Computed values

formula & symmetry & case & method & remark & result \\
\hline
4H-carborundum & - & oxygen substituting for carbon, 4H polytype, C(h) site, q = +1, 1 unpaired electron, no phonon-carrier scattering, directionally averaged & HSE06 (partly with r2SCAN force constants) + T-matrix and Boltzmann transport & the same calculation in r2SCAN missed its lab check on dopants that give free carriers; the defect's scattering is probably a little low; leaves out scattering by the defect's spin or reorientation; from a small supercell, whose images affect the defect strongly & defect density threshold for 10% suppression of κ$_{ph}$ at T = 300 K 4.7e+18 cm⁻³; defect density threshold for 50% suppression of κ$_{ph}$ at T = 300 K 7.9e+19 cm⁻³ \\
α-cristobalite SiO$_2$(101) surface with 4.9 single silanol groups per nm² & - & surface O atom (bonded to Si, and to Si of the adsorbate; 0.1 Å above the adsorbate-free surface's top heavy atom) beside the adsorbed product of the step O-SiMe2(NMe2)* + H → O-SiMe(NMe2)* + CH4 (earlier: SiMe2(NMe2)2 binds at O-H and loses NMe2 as HNMe2), areal coverage of 0.61 per square nanometer & PBEsol ΔSCF on r2SCAN+rVV10 geometries & its lab check passed, but had no case like this; the product may have lower forms & O 1s core-electron binding energy (CEBE) from the adsorbate-free substrate's vacuum level on a scale anchored to one measured line 537.68 eV; O 1s relative binding energy (substrate line set to zero) -0.27 eV \\
bare Ru(0001) surface & - & reaction HfCp(NMe2)3 → Hf(C5H5)(NMe2)2* + NMe2* (HfCp(NMe2)3 = (cyclopentadienyl)tris(dimethylamido)hafnium) at a full inhibitor layer of C6H6 (bound by C6H6 → C6H6*; 2.5 per nm²), slab cell with a surface area of 1.57 nm² & optB88-vdW//r2SCAN+rVV10 & not checked against measurements; includes a rearrangement of the surface; the inhibitors move aside, over an unknown barrier & E$_{TS}$ relative to the separated reactants 1.45 eV; activation energy from the adsorbed state 2.41 eV; change in transition-state energy due to the inhibitor (inhibited − uninhibited, most favorable site on each) 3.16 eV \\
amorphous phase of In-Ga-Zn-O with 2:1:2 cation stoichiometry & - & In atom (with a share of the trapped electrons; neighbours O at 2.15, 2.18 and 2.46 Å; nearest metal In at 2.81 Å; 2.0 Å from the defect) at an O vacancy (charge 0; the missing O was bonded to 2 In and 2 Zn; nearest metals In at 2.0 Å, In at 2.2 Å, Zn at 2.6 Å, Zn at 3.1 Å and In at 3.7 Å) & DFT-r2SCAN & a learned potential made the glass; it may ionize in a larger cell & s-electron gain inside the atomic sphere vs. the same atom with no defect 0.26 \\
the gas-phase dissociation ZnClI⁺ → ZnCl + I⁺ & - & - & ωB97M-V//ωB97X-D3(BJ) & not checked against measurements & ΔE$_{diss}$(0 K) 3.60 eV \\
gaseous TiCl2(OtBu) & - & name: (tert-butoxo)dichlorotitanium & ωB97X-D3(BJ) & - & net atomic charge of titanium in the Hirshfeld scheme 0.51 e; partial charge per Cl atom (Hirshfeld) -0.22 e; Hirshfeld charge q(OtBu) -0.06 e; Hirshfeld spin population on the Ti atom 0.99; Hirshfeld spin population on each Cl atom 0.01; net spin population on the t-butoxy moiety from Hirshfeld partitioning 0.00 \\
a-InGaZnO$_4$ obtained at a quenching rate of 270 K ps⁻¹ & - & O atom (neighbours Ga at 1.86 Å (which has 4 O), Zn at 1.95 Å (4 O), Zn at 2.06 Å (4 O), Ga at 2.20 Å (4 O); 2.41 Å from the defect) at interstitial H (charge -1; as H on metal; nearest metals Ga at 1.6 Å, Zn at 2.3 Å, Zn at 2.5 Å, In at 3.1 Å and Ga at 3.1 Å) & HSE06 on r2SCAN geometries & such values missed their lab check; a learned potential made the glass; usually not the lowest form at this charge & ¹⁷O quadrupolar coupling constant C_Q -3.87 MHz; asymmetry η$_Q$ of the quadrupole coupling tensor 0.52 \\
cubic indium monophosphide & F$\bar{4}$3m & fluorine interstitial, defects of charge -1 at 1 × 10²⁰ cm⁻³, no scattering by free electrons or holes & HSE06 (partly with r2SCAN force constants) + T-matrix and Boltzmann transport & the same calculation in r2SCAN missed its lab check on dopants that give free carriers; the defect's scattering is probably a little low & κ$_{lat}$(200 K) 55.0 W m-1 K-1; κ$_{lat}$(400 K) 30.2 W m-1 K-1; κ$_{lat}$(600 K) 20.3 W m-1 K-1 \\